Computed values

Co2Fe3Mn [P-3m1] by WC => density of states within about 0.2 eV of the Fermi level 1.001 states/eV per atom, spin polarisation near the Fermi level 25.71 %, largest spin moment on one atom 2.599 μB
Ba2TiSnO6 [Fm-3m], +1.6% biaxial strain in the (001) plane, other dimensions held by PBE0 => theoretical smallest direct gap 5.074 eV